Computed values

* a-InGaZnO (In:Ga:Zn = 1:4:1), In atom (neighbours O at 2.10, 2.18, 2.32 and 2.35 Å; H at 2.04 Å; nearest metal Ga at 2.95 Å; 1.84 Å from the defect) at an O vacancy holding one H (charge 0; as H on metal; the missing O was bonded to 1 In, 1 Ga and 1 Zn; nearest metals Ga at 1.7 Å, In at 1.8 Å, Zn at 2.1 Å, Ga at 3.5 Å and Zn at 3.6 Å): HSE06 on r²SCAN geometries (remark: a learned potential made the glass; it may ionize in a larger cell; this form is never the stable one in HSE06) spin-up minus spin-down s-electron count in the atomic PAW sphere 0.066 electrons, spin-up minus spin-down p occupancy of the atom's PAW sphere 0.043 electrons, d-projected spin population within the atomic PAW sphere 0.010 electrons